Calculated properties

compound, system, theory, remark, result
amorphous In-Ga-Zn oxide (In:Ga:Zn = 1:2:1), "O atom (bonded to 1 In, 1 Ga and 2 Zn; 3.26 Å from the defect) at interstitial H (charge -1; as a hydroxyl; nearest metals Ga at 2.5 Å, Ga at 2.6 Å, Ga at 2.9 Å, Ga at 3.0 Å and Zn at 3.2 Å)", DFT (r2SCAN), "such values missed their lab check; a learned potential made the glass; metals trap two of the electrons, and in HSE06 such forms are almost never as stable as charge +1", quadrupole coupling C_Q of ¹⁷O -1.57 MHz; field-gradient asymmetry η 0.71
amorphous InGaZnO4 (a-InGaZnO4), "O atom (bonded to 2 In and 1 Zn; to 2 In and 2 Zn without the defect; 2.70 Å from the defect) at interstitial H (charge +1; as a hydroxyl; nearest metals Zn at 2.5 Å, In at 2.6 Å, Ga at 3.0 Å, In at 3.0 Å and In at 3.2 Å)", HSE06 on r2SCAN geometries, such values missed their lab check; a learned potential made the glass; includes a lasting rearrangement of the glass, quadrupole coupling C_Q of ¹⁷O 4.39 MHz
amorphous In-Ga-O with In:Ga = 3:1, "O atom (bonded to 2 In and 1 Ga; to 4 In without the defect; 2.30 Å from the defect) at an O vacancy holding one H (charge -1; as H on metal; the missing O was bonded to 4 In; nearest metals Ga at 1.6 Å, In at 2.2 Å, In at 2.3 Å, In at 2.6 Å and In at 3.7 Å)", HSE06 on r2SCAN geometries, "such values missed their lab check; a learned potential made the glass; it may ionize in a larger cell; metals trap two of the electrons, and in HSE06 such forms are almost never as stable as charge +1", quadrupole coupling C_Q of ¹⁷O 3.10 MHz
amorphous In-Ga-Zn-O (In:Ga:Zn = 1:1:4), "O atom (bonded to 1 Ga and 3 Zn at 1.92 to 2.04 Å), defect-free, melt-quenched sample 3", LAK on r2SCAN geometries, such values missed their lab check; a learned potential made the glass, quadrupole coupling C_Q of ¹⁷O -2.63 MHz
amorphous Ga2O3 (a-Ga2O3), "O atom (bonded to 3 Ga; 2.40 Å from the defect) at interstitial H (charge -1; as a hydroxyl; nearest metals Ga at 2.4 Å, Ga at 2.4 Å, Ga at 2.5 Å, Ga at 2.8 Å and Ga at 3.2 Å)", HSE06 on r2SCAN geometries, "such values missed their lab check; a learned potential made the glass; metals trap two of the electrons, and in HSE06 such forms are almost never as stable as charge +1; includes a lasting rearrangement of the glass", quadrupole coupling C_Q of ¹⁷O 5.00 MHz
amorphous In-Ga-Zn oxide (In:Ga:Zn = 1:1:2), "O atom (bonded to 1 In, 1 Ga and 2 Zn at 1.86 to 2.21 Å), defect-free, quenched sample 6", HSE06 on r2SCAN geometries, such values missed their lab check; a learned potential made the glass, quadrupole coupling C_Q of ¹⁷O 3.62 MHz
amorphous Ga-Zn-O with Ga:Zn = 1:2, "O atom (bonded to 3 Ga; 4.00 Å from the defect) at interstitial H (charge +1; as a hydroxyl; nearest metals Ga at 2.4 Å, Zn at 2.4 Å, Zn at 2.4 Å, Zn at 2.7 Å and Zn at 2.9 Å)", LAK on r2SCAN geometries, such values missed their lab check; a learned potential made the glass; includes a lasting rearrangement of the glass, quadrupole coupling C_Q of ¹⁷O 5.31 MHz
amorphous In-Ga-Zn-O (In:Ga:Zn = 2:1:3), "O atom (neighbours Ga at 1.84 Å (which has 4 O), Zn at 1.92 Å (2 O), Zn at 2.08 Å (5 O), Zn at 2.18 Å (4 O); 3.16 Å from the defect) at an O vacancy holding two H (charge 0; as two H on metals; the missing O was bonded to 1 In and 2 Zn; nearest metals Zn at 2.2 Å, In at 2.2 Å, Zn at 2.4 Å, In at 2.9 Å and Zn at 3.2 Å)", DFT (r2SCAN), such values missed their lab check; a learned potential made the glass, quadrupole coupling C_Q of ¹⁷O 3.33 MHz; field-gradient asymmetry η 0.28
amorphous In-Ga-Zn oxide (In:Ga:Zn = 4:2:3), "O atom (bonded to 3 In and 1 Ga; 3.89 Å from the defect) at interstitial H (charge -1; as H on metal; nearest metals In at 1.8 Å, In at 2.1 Å, Zn at 2.5 Å, Ga at 2.5 Å and Zn at 3.2 Å)", HSE06 on r2SCAN geometries, "such values missed their lab check; a learned potential made the glass; usually not the lowest form at this charge; the sign means little, as η is near 1", quadrupole coupling C_Q of ¹⁷O -0.97 MHz
amorphous In-Ga-Zn-O (In:Ga:Zn = 3:1:2), "O atom (bonded to 2 Ga and 1 Zn; 3.14 Å from the defect) at an O vacancy holding one H (charge -1; as H on metal; the missing O was bonded to 2 In and 1 Ga; nearest metals In at 2.0 Å, In at 2.3 Å, Ga at 2.4 Å, Ga at 3.0 Å and Zn at 3.5 Å)", HSE06 on r2SCAN geometries, "such values missed their lab check; a learned potential made the glass; metals trap two of the electrons, and in HSE06 such forms are almost never as stable as charge +1", quadrupole coupling C_Q of ¹⁷O 5.69 MHz
amorphous In-Ga-Zn-O (In:Ga:Zn = 3:2:1), "O atom (bonded to 3 In at 2.02 to 2.26 Å), defect-free, melt-quenched sample 2", r2SCAN with semicore states, such values missed their lab check; a learned potential made the glass, quadrupole coupling C_Q of ¹⁷O 4.24 MHz
amorphous In2O3, "O atom (bonded to 4 In; 3.29 Å from the defect) at an O vacancy holding one H (charge +1; as H on metal; the missing O was bonded to 4 In; nearest metals In at 1.8 Å, In at 2.6 Å, In at 2.6 Å, In at 3.6 Å and In at 3.6 Å)", LAK on r2SCAN geometries, such values missed their lab check; a learned potential made the glass; includes a lasting rearrangement of the glass, quadrupole coupling C_Q of ¹⁷O 2.04 MHz